Computed values

Q: What does r²SCAN+U give for Ca2V3O8 (C2/m, no. 12)?
A: The computed Kane energy of the transition across the least direct gap is 0.00 eV, the computed height of the onset of absorption above the band gap is 0.45 eV, the birefringence at 589 nm is 0.340 and the refractive index at 589 nm is 2.20.